DFT results

- gaseous Ta(NtBu), name: (tert-butylimido)tantalum: ωB97M-V//ωB97X-D3(BJ) Ta 5d character of the excess-electron orbital in the relaxed anion 100 %, r_rms of the extra electron's orbital in the relaxed anion 1.4 Å
- gaseous TaF5(OMe2), name: (dimethyl ether)pentafluorotantalum: ωB97M-V//ωB97X-D3(BJ) Ta 5d character of the excess-electron orbital in the relaxed anion 73 %, F 2p character of the excess-electron orbital in the relaxed anion 18 %, proportion of the additional electron's orbital in the relaxed negative ion not described by the free atoms' occupied shells 9 %, r_rms of the extra electron's orbital in the relaxed anion 1.4 Å
- gaseous TaCl5(PMe3), name: pentachloro(trimethylphosphine)tantalum: ωB97M-V//ωB97X-D3(BJ) Ta 5d character of the excess-electron orbital in the relaxed anion 69 %, Cl 3p character of the excess-electron orbital in the relaxed anion 23 %, proportion of the additional electron's orbital in the relaxed negative ion not described by the free atoms' occupied shells 7 %, r_rms of the extra electron's orbital in the relaxed anion 1.8 Å
- gaseous TaI5, name: tantalum pentaiodide: ωB97M-V//ωB97X-D3(BJ) Ta 5d character of the excess-electron orbital in the relaxed anion 69 %, I 5p character of the excess-electron orbital in the relaxed anion 27 %, proportion of the additional electron's orbital in the relaxed negative ion not described by the free atoms' occupied shells 4 %, r_rms of the extra electron's orbital in the relaxed anion 1.9 Å
- gaseous TaCl4(OSiH3), name: tetrachloro(siloxo)tantalum: ωB97M-V//ωB97X-D3(BJ) Ta 5d character of the excess-electron orbital in the relaxed anion 68 %, Cl 3p character of the excess-electron orbital in the relaxed anion 24 %, proportion of the additional electron's orbital in the relaxed negative ion not described by the free atoms' occupied shells 7 %, r_rms of the extra electron's orbital in the relaxed anion 1.7 Å
- gaseous TaFCl4, name: tetrachlorofluorotantalum: ωB97M-V//ωB97X-D3(BJ) Ta 5d character of the excess-electron orbital in the relaxed anion 67 %, Cl 3p character of the excess-electron orbital in the relaxed anion 26 %, proportion of the additional electron's orbital in the relaxed negative ion not described by the free atoms' occupied shells 8 %, r_rms of the extra electron's orbital in the relaxed anion 1.7 Å
- gaseous Ta(OMe)2, name: dimethoxotantalum: ωB97M-V//ωB97X-D3(BJ) (remark: a ground state's spin is unsure) Ta 5d character of the excess-electron orbital in the relaxed anion 97 %, r_rms of the extra electron's orbital in the relaxed anion 1.4 Å